First-principles data

DFT (PBEsol) run on delafossite YCuO2 (R-3m), Ge substituting for Cu, 1 in 7 (remark: doubtful: the result may have an error that comes from the set-up or the analysis) finished: maximum atom-resolved spin moment = 0.109 μB
DFT (PBEsol) run on SnPb4S3Se2(010) slab (Cm), 6.3 Å thick layer finished: calculated VBM–CBM gap = 0.33 eV
DFT (PBEsol) run on Sc4Pd2Al (R-3m), (0001) surface, 14.7 Å film finished: DOS near EF (about ±0.2 eV) = 0.692 states/eV per atom
HSE06 hybrid DFT run on YNi4InAl2 (C2/m) finished: DOS near EF (about ±0.4 eV) = 0.472 states/eV per atom
r2SCAN meta-GGA run on KLaNb2O6 (I-42m), (100) surface, 8.5 Å film finished: WF = 2.79 eV
r2SCAN meta-GGA run on SnPbS2 (Pmmn) (remark: doubtful: it includes the strain energy of another functional's geometry) finished: formation enthalpy = -0.53 eV/atom
r2SCAN meta-GGA run on Pt3Fe2V(101) slab (P4/mmm), 10.5 Å thick layer (remark: doubtful) finished: average nearest-neighbour interatomic distance = 2.585 Å, slab thickness d between the centres of the outermost atoms = 10.28 Å, smallest interatomic separation = 2.414 Å
HSE06 hybrid DFT run on AlNb2C MAX phase, Pd replacing Al (Pd_Al), site fraction 1/8 (remark: doubtful) finished: substitution energy = 0.72 eV
r2SCAN meta-GGA run on ScMgSe2 (P-3m1), S replacing Se (S_Se) (next to 3 Mg and 3 Sc), site fraction 1/18 finished: substitution energy = -0.39 eV
DFT (PBEsol) run on ordered Ga0.8Al0.2P0.2Sb0.8 (Imm2) (remark: doubtful: the gap is so narrow that the bands may be crossed or inverted) finished: calculated VBM–CBM gap = 0.11 eV
r2SCAN meta-GGA run on Ag2Sn2Si3GeTe8 (C2/m) finished: volume = 26.4 A^3/atom
HSEsol run on CuGe2P3 (Cc), (010) surface, 5.7 Å film (remark: doubtful) finished: WF = 5.32 eV
DFT-LDA run on SrV2O6 (C2/m), (110) surface, 13.4 Å film finished: calculated minimum direct band gap = 2.333 eV
SevenNet-l3i5 (machine-learned potential) run on PdAg2GaF6 (P-1) finished: frequency of the lowest Γ-point optical mode (negative values denote imaginary frequencies) = 49.76 cm⁻¹
r²SCAN+rVV10 run on Sn6Fe4Mg (I-42m) (remark: doubtful: it includes the strain energy of another functional's geometry) finished: formation enthalpy = 0.12 eV/atom
vdW-DF-cx run on TlNaFr2Cl6 (Fm-3m), neutral Tl antisite on the Fr site (Tl_Fr), supercell size: 40 atoms, reference: pure elements (remark: doubtful: it includes the strain energy of another functional's geometry) finished: defect formation enthalpy ΔHf = 2.56 eV